Simulation summary

DFT (LDA) run on CuNiO2 (space group I4122), +3% equibiaxial strain in (100), other strain components zero finished: average DOS within approximately ±0.2 eV of the Fermi level = 0.731 states/eV per atom
DFT-PBEsol run on Al3Au5 (space group Cmmm) finished: average DOS within approximately ±0.2 eV of the Fermi level = 0.229 states/eV per atom
DFT-PBEsol run on GdO4W (space group Cmmm) finished: average DOS within approximately ±0.2 eV of the Fermi level = 0.433 states/eV per atom, spin polarization near the Fermi level = -5.12 %, largest on-site spin moment = 6.755 μB
DFT-PBEsol run on HgNi2Sc3 (space group P4/mmm) finished: average DOS within approximately ±0.2 eV of the Fermi level = 0.728 states/eV per atom
DFT (LDA) run on HfS3SeTi (space group Pm) finished: average DOS within approximately ±0.2 eV of the Fermi level = 0.089 states/eV per atom
DFT-r2SCAN run on NbIr2Rh (space group Cmcm) finished: average DOS within approximately ±0.2 eV of the Fermi level = 0.420 states/eV per atom
r2SCAN+SOC run on Ga5LuNi (space group P4/mmm), ε_biax = +4.5% in the (001) plane finished: average DOS within approximately ±0.2 eV of the Fermi level = 0.373 states/eV per atom, energy relative to the unstrained structure = 33.09 meV/atom, average in-plane stress (tensile positive) = 6.616 GPa
DFT-PBEsol run on americium(III) oxybromide, ultrathin sheet, strained +2.25% along both in-plane axes (remark: doubtful) finished: average DOS within approximately ±0.2 eV of the Fermi level = 1.657 states/eV per atom, spin polarization near the Fermi level = 100 %
PBEsol+SOC run on AlCoCuRu (space group P4mm), shear strain of +2.25% between the [001] and [110] directions finished: average DOS within approximately ±0.2 eV of the Fermi level = 1.177 states/eV per atom, largest on-site spin moment = 1.020 μB, maximum absolute m_orb over all atomic sites = 0.066 μB
DFT-r2SCAN run on Cr3Hf4 (space group I4/mmm) finished: average DOS within approximately ±0.2 eV of the Fermi level = 1.048 states/eV per atom, spin polarization near the Fermi level = -3.49 %, largest on-site spin moment = 2.835 μB
DFT-PBEsol run on AuCu2GaSe4 (space group I-42m) (remark: doubtful: the average over energy may be far from the value at the Fermi level itself, and can even change the other way) finished: average DOS within approximately ±0.2 eV of the Fermi level = 0.602 states/eV per atom
DFT-PBEsol run on CdSeSnTe (space group Pmmm), under an applied pressure of 2 GPa finished: average DOS within approximately ±0.2 eV of the Fermi level = 0.216 states/eV per atom